First-principles data

Formula; Space group; System; Functional; Remark; Result
orthorhombic ordered Mg0.75Zn0.25O; No. 47; strained +1.12% in shear between [001] and [100]; GGA-PBE; -; "harmonic average of the effective mass of holes over crystal directions 1.496 m₀; energy difference ΔE with respect to the unstrained lattice 0.263 meV per atom; τ_shear 0.763 GPa"
cubic silver sulfide; No. 224; -; WC; without LO-TO splitting; maximum zone-center phonon frequency (no LO-TO splitting) 381 cm-1
tetragonal HfZr2TiO8; No. 121; +3% uniaxial strain parallel to [100]; SevenNet-l3i5+D3(BJ) (machine-learned potential); -; average volume per atom 11.2 A^3/atom
monoclinic Y2Al3B3N8; No. 6; -; r²SCAN; -; average volume per atom 10.3 A^3/atom